Q: What does r2SCAN give for Ti2CuBi3 (space group No. 115)?
A: The absolute value of the nuclear quadrupole coupling constant of copper is 5.15 MHz and the max. NQR freq. (Cu) is 2.58 MHz.

Q: What does r²SCAN+U+rVV10 give for Tl6CoCl8 (space group No. 166)?
A: The VBM offset between the two spin channels is 0.11 eV and the width of the fully spin-polarized energy window above the CBM is 0.11 eV.